When Si on As's site next to a vacancy of As in zinc-blende GaAs (space group F-43m) (in its lowest form at each charge) is calculated with HSE06, the change in defect formation energy at -1.5% volumetric strain under hydrostatic deformation, charge state 0 is -70 meV, the change in defect formation energy at +1.5% volumetric strain under hydrostatic deformation, charge state 0 is 52 meV, the change in defect formation energy at -2% biaxial strain in the (001) plane, most favorable orientation, charge state 0 is -242 meV, the change in defect formation energy at +2% biaxial strain in the (001) plane, most favorable orientation, charge state 0 is -12 meV, the strain-induced shift in formation energy for the lowest-energy defect orientation, uniaxial stress along [110], -1% strain, q = 0 is -108 meV and the strain-induced shift in formation energy for the lowest-energy defect orientation, uniaxial stress along [110], +1% strain, q = 0 is -16 meV. When a pair made of silicon-site vanadium and interstitial carbon in 4H-SiC (space group P6_3mc, No. 186) (energetically preferred configuration in each charge state) is calculated with HSE06 (remark: not checked against measurements), the variation in defect formation energy with Fermi level at the top of the valence band, charge state -1, isotropic volume change of -1.5% is 302 meV, the variation in defect formation energy with Fermi level at the top of the valence band, charge state -1, isotropic volume change of +1.5% is -295 meV, the ΔE_form (-2% biaxial strain, (001) plane, q = -1, E_F at VBM) is 279 meV, the ΔE_form (+2% biaxial strain, (001) plane, q = -1, E_F at VBM) is -483 meV, the change in defect formation energy at -1% strain under uniaxial stress along [100] for charge state -1, most favorable orientation, Fermi level at the VBM is 1 meV and the change in defect formation energy at +1% strain under uniaxial stress along [100] for charge state -1, most favorable orientation, Fermi level at the VBM is -116 meV.